Simulation summary

When an In atom (neighbours O at 2.12, 2.18, 2.21, 2.25, 2.33 and 2.48 Å; nearest metal Zn at 3.14 Å; 4.6 Å from the defect) at an O vacancy (charge +1; the missing O was bonded to 3 In and 1 Zn; nearest metals In at 2.1 Å, In at 2.3 Å, In at 2.4 Å, Zn at 2.4 Å and Zn at 3.0 Å) in InGaZnO4 in the amorphous state is calculated with HSE06 on r2SCAN geometries (remark: a learned potential made the glass; it may ionize in a larger cell; this form is never the stable one in HSE06), the net s spin on the atom (in its PAW sphere) is 0.010 electrons, the net p spin on the atom (in its PAW sphere) is 0.004 electrons and the net d spin on the atom (in its PAW sphere) is 0.001 electrons.